r²SCAN gives wurtzite ZnO with Mg on 33.3% of the cation sites ((0001) film at -1% biaxial strain, one quasi-random Zn32Mg16O48 cell, uniform polarization reversal through the layered hexagonal structure) a spontaneous polarization P_s (half the switched charge along c) of 86.6 μC/cm².

DFT-LDA predicts that wurtzite-structure Al0.75Sc0.25N with 8.33% of its cation sites occupied by Y ((0001) film, +1% biaxial strain, Al32Sc12Y4N48 SQS cell, homogeneous polarization switching via the h-BN-like structure) has a spontaneous polarization P_s (half the switched charge along c) of 100.3 μC/cm².